Simulation summary

rev-vdW-DF2 gives the Nb_Cu defect 2.1 Å below the Cu(111) surface a Nb z-coordinate relative to the top atoms of the clean slab (positive towards vacuum) of -1.92 Å, an off-centre displacement of the niobium atom of 0.13 Å, a nearest Nb–Cu separation of 2.58 Å, a net Bader charge of Nb of 0.98 e and a maximum host-atom displacement Δr_max of 0.18 Å.
rev-vdW-DF2 predicts that Co/Si-terminated CoSi₂(110) with one Co atom 3.8 Å below the surface replaced by Nb (remark: metastable, as the impurity lies lower away from the site) has a Nb z-coordinate relative to the top atoms of the clean slab (positive towards vacuum) of -3.19 Å, an off-centre displacement of the niobium atom of 0.60 Å, a nearest Nb–Si separation of 2.52 Å, a net Bader charge of Nb of 0.67 e and a maximum host-atom displacement Δr_max of 0.84 Å.
rev-vdW-DF2 gives Nb in place of one Co atom 4.0 Å below the ferromagnetic Co(0001) surface a Nb z-coordinate relative to the top atoms of the clean slab (positive towards vacuum) of -3.94 Å, an off-centre displacement of the niobium atom of 0.02 Å, a nearest Nb–Co separation of 2.51 Å, a net Bader charge of Nb of 1.04 e, a slab magnetic moment change of -5.1 μB and a maximum host-atom displacement Δr_max of 0.11 Å.